Computed values

Compound, Space group, System, Method, Remark, Substitution energy [eV]
post-perovskite CaIrO3, -, "S replacing O (S(O)) (4-fold site), 1 in 18", mBEEF, doubtful: it includes the strain energy of another functional's geometry, 3.43
rhombohedral double perovskite Ba2BiTaO6, -, "Sr replacing Ba (Sr(Ba)), 1 in 8", MACE-MPA-0 (machine-learned potential), -, 0.08
Lu3TaO7, C222_1, "Ti replacing Lu (Ti(Lu)) (7-fold site), 1 in 12", PBEsol, -, 2.45
CdZn3Te4, R3m, "Al replacing Cd (Al(Cd)), 1 in 4", optB88-vdW, doubtful: it includes the strain energy of another functional's geometry, 0.54
MgCu5, F-43m, "Pb replacing Mg (Pb(Mg)), 1 in 4", AM05, doubtful: it includes the strain energy of another functional's geometry, 1.01
Ge3S2Se, P2_1/m, "Cl replacing S (Cl(S)) (site 2 of 2), 1 in 8", r²SCAN+rVV10, -, 0.37
Ru3Sn7, Im-3m, "Al replacing Sn (Al(Sn)) (7-fold site), 1 in 28", PET-MAD-S 1.6+D3(BJ) (machine-learned potential), -, -0.02
MgCd7Te8, R3m, "Sb substituting for Te (site 2 of 8), 1 in 24", r2SCAN, -, 1.79
Ca2Mg3Y, P4/mmm, "In substituting for Mg (14-fold site), 1 in 12", GAM, -, -0.62
Sb2AsS2, C2/m, "Na replacing Sb (Na(Sb)) (5-fold site), 1 in 12", HSE06+D3(BJ), -, -0.35
MgTe, F-43m, "Ga replacing Mg (Ga(Mg)), 1 in 16", HSE06, doubtful: it includes the strain energy of another functional's geometry, 2.16
Ti8Ta2Rh, P-1, "Mn replacing Ti (Mn(Ti)) (next to 1 Rh, 1 Ta and 9 Ti), 1 in 24", PBEsol, -, -0.20
fluorite-type PtSn2, Fm-3m, "In replacing Pt (In(Pt)), 1 in 8", r²SCAN+SOC, doubtful, 2.60
Sc10Sn3Sb3, P31m, "In replacing Sb (In(Sb)), 1 in 9", r2SCAN, -, 1.20
Mg3Zn4O7, C2, "F replacing O (F(O)) (site 3 of 4), 1 in 14", HSE06, doubtful: it includes the strain energy of another functional's geometry, 0.64
Sc3GaCN, P-3m1, "Cd replacing Ga (Cd(Ga)), 1 in 6", r2SCAN, -, 0.52